First-principles data

* ErZnPb (F-43m), +3% equibiaxial strain in (001): LAK (remark: not the ground state) electronic density of states near the Fermi level (within about 0.2 eV) 1.206 states/eV per atom, Fermi velocity averaged over the Fermi surface 2.629 10⁵ m/s, spin polarization near EF -60.25 %, largest single-site spin moment (m_max) 2.573 μB